| compound | system | functional | remark | result |
|---|---|---|---|---|
| gaseous MoCl5(NHMe)⁺ | doublet, cation of: pentachloro(methylamido)molybdenum | ωB97X-D3(BJ) | the ion is at best metastable | highest Hirshfeld-partitioned spin population at a single Cl center 0.04; Hirshfeld spin population on the methylamido ligand 0.94 |
| gaseous TaCl4I⁺ | doublet, cation of: tetrachloroiodotantalum | ωB97X-D3(BJ) | - | highest Hirshfeld-partitioned spin population at a single Cl center 0.21; Hirshfeld spin on I 0.77 |
| gaseous AsCl2(SH)⁺ | doublet, cation of: dichloro(sulfanyl)arsine | ωB97X-D3(BJ) | - | highest Hirshfeld-partitioned spin population at a single Cl center 0.15; Hirshfeld spin population on the sulfanyl ligand 0.30 |
| gaseous SiCl3(Me-amd)⁻ | doublet, anion of: trichloro(N,N'-dimethylacetamidinato)silane | ωB97X-D3(BJ) | - | highest Hirshfeld-partitioned spin population at a single Cl center 0.02; Hirshfeld spin population on the N,N'-dimethylacetamidinato ligand 0.91 |
| gaseous ZrCl4(CO)⁺ | doublet, cation of: carbonyltetrachlorozirconium | ωB97X-D3(BJ) | - | highest Hirshfeld-partitioned spin population at a single Cl center 0.50; integrated spin density on the CO ligand (Hirshfeld partitioning) 0.00 |
| gaseous InCl2(OCH2CF3)⁻ | doublet, anion of: dichloro(2,2,2-trifluoroethoxo)indium | ωB97X-D3(BJ) | - | highest Hirshfeld-partitioned spin population at a single Cl center 0.11; Hirshfeld spin population on the 2,2,2-trifluoroethoxo ligand 0.10 |
| gaseous BCl2(dmae)⁺ | doublet, cation of: dichloro(2-dimethylaminoethoxy)borane | ωB97X-D3(BJ) | - | highest Hirshfeld-partitioned spin population at a single Cl center 0.37; Hirshfeld spin population on the 2-dimethylaminoethoxo ligand 0.61 |
| gaseous SiCl3(NH3) | name: amminetrichlorosilicon | ωB97X-D3(BJ) | - | highest Hirshfeld-partitioned spin population at a single Cl center 0.15; Hirshfeld spin population of the ammine ligand 0.13 |